Calculated properties

Compound & Space group & Method & Remark & ΔHf [eV per atom] \\
\hline
ScCdAg2 & P4mm & vdW-DF2 & - & -0.17 \\
K2ScH5 & P4/mmm & vdW-DF3-opt1 & - & -0.31 \\
Ca2SnTe3 & P-3m1 & DFT-LDA & doubtful: it includes the strain energy of another functional's geometry & -1.18 \\
ZrScFePd & I4/mmm & hybrid DFT (HSE06) & doubtful & -0.48 \\